Compound; Space group; Method; Mean distance from the Ni site to its 6 nearest neighbours [Å]
Ni2BiSbAs2; P21; r²SCAN; 2.519